Calculations on cubic CsPbBr3 [Pm-3m] with PET-MAD-S 1.6+D3(BJ) (machine-learned potential) yield a ΔEf of -1.6 eV/atom.